Calculated properties

Crystal & Case & Theory & Remark & Energy of the initial state with respect to the neutral dangling bond plus free H$_2$O [eV] \\
\hline
Si dangling bond back-bonded to two C and one O near the SiO$_2$/3C-SiC(001) interface & 0.8 Å into the 3C-SiC from interface 1, total charge 0, reaction: Si• + H2O → Si-OH + H & r2SCAN+rVV10 & one path at one site in one model; the bonds that change differ from those named; not checked against measurements & -0.54 \\
Ge_2Si≡Ge• centre near the interface of SiO$_2$ on relaxed Si$_{0.25}$Ge$_{0.75}$(001) & 0.5 Å into the Si0.25Ge0.75 from interface 2, total charge 0, reaction: Ge• + H2O → Ge-OH + H & r2SCAN & one path at one site in one model; the released atom ends up bonded, not free; an end point may not be fully relaxed; not checked against measurements & -0.26 \\